Calculated properties

We ran r²SCAN on Cu₂MnN₂(112̄0) in R3̄m and found that its surface energy is 0.99 J/m2. We ran r²SCAN on Ni₇In₂GaN₂(001) in Amm2 (NSP calculation) and found that its surface energy is 1.02 J/m2. When PtZn₃(0001) in P6₃/mmc is calculated with r²SCAN, the surface energy is 1.01 J/m2. We ran r²SCAN on Ti₃H(0001) in R3m and found that its surface energy is 0.98 J/m2.